First-principles data

## TiSnS2Te2 (P3m1), P substituting for S (next to 3 Sn), 1 in 8
LDA results
remark: doubtful: it includes the strain energy of another functional's geometry
substitution energy E_sub: 1.17 eV

## In2AlGaSSe3 (P3m1), iron-for-aluminum substitution (Fe(Al)), 1/4 substitution
PBE+D3(BJ) results
substitution energy E_sub: 1.75 eV